Calculated properties

a free-standing (001) film of 6 cation layers cut from polar orthorhombic (Pca21) Hf0.5Zr0.5O2, polar axis c, Hf and Zr in alternate planes, 1×2 cell, with 2 × (OH⁻ added on the positive face and H⁺ added on the negative face), doped with 2 Sc for Hf and 1 O vacancy per 53 Å² cell, dopants in the outermost cation layer at the polarization's negative face by PBEsol on r²SCAN+rVV10 geometries (remark: not checked against measurements) → solution energy (taking up bixbyite Sc2O3 and giving off monoclinic HfO2) -0.281 eV per Sc
clean (111) facet of bixbyite-structured In₂O₃, Si atom (bonded to N and 3 C) of intact adsorbed SiMe3(NMe2), coverage 0.56 per nm² by PBEsol ΔSCF on r²SCAN+rVV10 geometries (remark: its lab check passed, but had no case like this) → core-level Si 2p3/2 binding energy (from the vacuum level of the adsorbate-free surface, calibrated to one measured line) 106.24 eV
zincite (ZnO), O-site As (AsO), net spin 1 μB at charge +2 and 2 μB at charge +1, in a metastable form at charge +2 by r2SCAN (remark: one charge is never the lowest (negative U); one charge would lose its carrier to a band; such barriers missed their lab check, and real ones can be far lower) → classical capture barrier from the configuration-coordinate curves (hole capture at charge +1) 0.29 eV
V_O near the a-HfO₂/a-SiO₂ interface, 0.8 Å into the amorphous SiO2 from interface 1 by HSE06 (remark: one site in one model; a nearby site is lower; a lower state of another sort isn't counted; includes a wider rearrangement of the stack; an unsure charge correction; this method missed its lab check) → transition level above valence band of amorphous HfO2 (0/-2) 5.33 eV